Simulation summary

formula; system; method; remark; binding energy before reaction (negative if bound) [eV]; ΔE_rxn from the separated reactants to the separated products [eV]
clean Ge(111)-(2×2) with adatoms; "reaction B2H6(g) → BH3* + BH3(g) (dissociative adsorption; one BH3 stays on the Ge rest atom) at an adatom and the nearest rest atom (bare Ge and bare Ge), cell cross-section 1.66 nm² parallel to the surface"; HSE06-D3(BJ)//r2SCAN+rVV10; not checked against measurements; -0.37; 0.88